According to r2SCAN, SnAg4Ca2Ge3 (Amm2, orthorhombic) has a mean distance from Sn to its 5 nearest neighbours of 2.731 Å.